First-principles data

According to r2SCAN+U+rVV10, C3H8MnN2O6 (Pna21) has a magnetic moment per atom of 0.0 μB per atom. At the DFT (r2SCAN) level, SrFe4Si6 (I-42m) shows a magnetic moment per atom of 0.0 μB per atom. According to DFT (r2SCAN), Y3CSb (Cmcm) has a magnetic moment per atom of 0.0 μB per atom. At the DFT (r2SCAN) level, NaCuMnSe3 (P21/m) shows a magnetic moment per atom of 0.5 μB per atom. According to r2SCAN+U, Ba2BiCu3O6 (P4/mmm) has a magnetic moment per atom of 0.0 μB per atom. According to DFT (r2SCAN), La4Ni3RuSi4 (P-4m2) has a magnetic moment per atom of 0.0 μB per atom. At the DFT (r2SCAN) level, LaSc8 (I4/mmm) shows a magnetic moment per atom of 0.0 μB per atom. At the r2SCAN+rVV10 level, K2CeUTe4 (P2/m) shows a magnetic moment per atom of 0.5 μB per atom.